First-principles data

MgMnSbF<sub>7</sub> [P1] by PET-OMat, harmonic (on a structure that the potential relaxed and DFT didn't) -> MLIP-predicted lowest ω<sub>opt</sub>(Γ) (< 0 if imaginary) 66 cm^-1, ω<sub>max</sub>(Γ) (MLIP, no LO-TO splitting) 543 cm^-1, lowest cell-doubling zone-boundary phonon frequency (MLIP, imaginary modes shown as negative) 24 cm^-1, imaginary soft-mode frequency from an ML potential (most negative value, 0 if none) 0 cm^-1, MLIP maximum phonon frequency 571 cm^-1, mean phonon frequency ⟨ω⟩ (MLIP) 251 cm^-1